Computed values

[HSE06 hybrid DFT] wurtzite GaN (P63mc), As on N's site next to Mn on Ga's site, charge +1, spin 3/2, about Cs symmetry, nucleus: Mn with 3 N at 1.89 to 1.90 Å and 1 As at 2.28 Å, part of the defect and with the most spin (remark: transition-metal guests' couplings missed their lab check; the orbital term is left out, and may be large): principal ⁵⁵Mn hyperfine value (smallest in size) = -57.4 MHz, principal ⁵⁵Mn hyperfine value (middle in size) = -59.7 MHz, principal ⁵⁵Mn hyperfine value (largest in size) = -80.6 MHz, core-polarization part of the isotropic ⁵⁵Mn hyperfine coupling = -264 MHz